## gas-phase dissociative electron attachment e⁻ + SbH(NEtMe)2 → Sb(NEtMe)2 + H⁻
B2GP-PLYP-D3(BJ)//ωB97X-D3(BJ) results
remark: not checked against measurements
0 K thermochemical threshold energy: 2.12 eV

## SiCl2 on Ni-terminated δ-Ni2Si(100) (b < a < c setting) with 13.4 Si nm⁻² preadsorbed, A = 1.05 nm²
r²SCAN+rVV10//rev-vdW-DF2 results
remark: the same calculation in rev-vdW-DF2 missed its lab check on clean surfaces; the surface itself rearranges; the layer rearranges into a higher form than its reference, and a lower one may exist
adsorption energy, with more negative values meaning stronger binding: -3.08 eV
ΔE_ads relative to the clean surface (positive = weaker adsorption): 0.13 eV

## monoclinic ZrO2 (space group P21/c), Tc on Zr's site, net spin 2 μB at charge -3 and 1 μB at charge -4, in a metastable form at charge -4
DD-r²SCAN results
remark: one charge is never the lowest (negative U); the spin is unsure; such barriers missed their lab check, and real ones can be far lower
classical electron trapping barrier from configuration-coordinate potential energy curves, defect charge -3 before capture: 0.25 eV

## transition state for conversion of RhClI2 and HI into RhI3 and HCl by homogeneous vapor-phase protonolysis, on the S = 0 spin surface
ωB97X-D3(BJ) results
imaginary frequency ν‡ (absolute value): 557 cm⁻¹
Hirshfeld charge of the first reactant fragment: -0.31 e

## gaseous PH2(NHMe), name: (methylamino)phosphine
binary-encounter-Bethe (BEB) theory on Hartree-Fock orbitals with an ωB97M-V threshold results
remark: this method missed its lab check
total electron-impact ionization cross section at the peak: 9.52 Å²

## gallium oxide (space group C2/m, #12), (100) cleavage through a layer of interstitial H, β-Ga2O3-type structure, b < c < a, β = 104°, 11.29 H/nm² (2 per primitive surface cell), charge-neutral cell, cleaved between atomic planes 1.83 Å apart, O-terminated on both faces
r2SCAN meta-GGA results
remark: the guests' form in the crystal is probably only metastable
rigid decohesion energy at an opening of 0.25 Å: 0.144 J/m²
rigid decohesion energy at an opening of 0.4 Å: 0.286 J/m²
rigid decohesion energy at an opening of 0.45 Å: 0.334 J/m²
rigid decohesion energy at an opening of 0.65 Å: 0.518 J/m²
rigid decohesion energy at an opening of 0.9 Å: 0.704 J/m²
rigid decohesion energy at an opening of 1.4 Å: 0.942 J/m²

## polar o-phase (Pca21) Hf0.5Zr0.5O2 (111) layer between two grounded Rh (111) contacts, 6 cation planes thick, ordered alloy, fcc Rh strained to fit the film, abrupt single-domain model, polarization counted from cubic fluorite, with 1/2 O removed and 1/2 N added for each outermost cation at its top interface, polarized away from the top interface
RPBE on r²SCAN+rVV10 geometries results
remark: not checked against measurements; includes any change in the interface's reconstruction
energy change from the stoichiometric interface (relative to O2 and N2 at 0 K, uncorrected): 2.49 eV per O replaced

## amorphous In-Zn-O with In:Zn = 2:1, In atom (bonded to 5 O; 3.41 Å from the defect) at interstitial H (charge +1; as a hydroxyl; nearest metals Zn at 2.4 Å, In at 2.6 Å, In at 2.8 Å, In at 2.8 Å and In at 3.4 Å)
LAK on r²SCAN geometries results
remark: such values missed their lab check, which had only other elements; a learned potential made the glass; includes a lasting rearrangement of the glass
¹¹⁵In NQCC (C_Q): 126 MHz

## initially bare CoSi2(111), ending in a Si-Co-Si trilayer, after adsorbing 8.2 O per nm², reaction H2O(g) → O(surface) + H2(g), 1.10 nm² cell
RPBE//r²SCAN+rVV10 results
remark: not checked against measurements; a rebuilt layer, which a real surface needn't reach
mean energy of reaction for building up this coverage from zero: -0.86 eV

## 4H-silicon carbide, complex formed by a vanadium substitutional on silicon and silicon on the carbon site, 4H polytype, charge -1, spin 1, on the quasi-cubic site of C and the quasi-cubic site of Si, about C3v symmetry, nucleus: Si with 4 C at 1.84 to 1.89 Å, 3.18 Å from the atom with the most spin, mean of 6 alike
HSE06 hybrid DFT results
net spin within the atom's Voronoi cell: 0.005 electrons
N_s↑ − N_s↓ in the atom's PAW sphere: 0.002 electrons
p-orbital spin population in the atom's PAW sphere: 0.002 electrons

## sapphire (alumina), complex formed by an oxygen self-interstitial and an yttrium substitutional on aluminum, defect charge of 0
r2SCAN meta-GGA results
remark: such values missed their lab check
O 1s XPS binding energy shift from the pristine host (initial-state approximation, one atom 2.9 Å away from the defect center): -0.33 eV
initial-state O 1s BE shift vs. the perfect crystal (avg. of 2 atoms, 3.2 Å from defect center): -0.34 eV
O 1s XPS binding energy shift from the pristine host (initial-state approximation, one atom 3.3 Å away from the defect center): -0.13 eV
O 1s XPS binding energy shift from the pristine host (initial-state approximation, one atom 3.4 Å away from the defect center): 0.08 eV
O 1s XPS binding energy shift from the pristine host (initial-state approximation, one atom 3.7 Å away from the defect center): -0.45 eV
O 1s XPS binding energy shift from the pristine host (initial-state approximation, one atom 3.9 Å away from the defect center): -0.45 eV

## cubic ZnS (F-43m) with Cl on 1.56% of the S sites (4.0×10²⁰ cm⁻³), periodic array of neutral dopants, at the undoped r2SCAN lattice, no spin-orbit coupling
LAK on r²SCAN geometries results
remark: not checked against measurements
band velocity at the Fermi surface normalized to the undoped band's (corrected for the dopant array's band folding): 0.96
spectral weight of the unfolded band at the Fermi surface: 90 %
Cl band character at E_F: 2.3 %
replaced-atom character of the undoped band at the Fermi surface: 0.9 %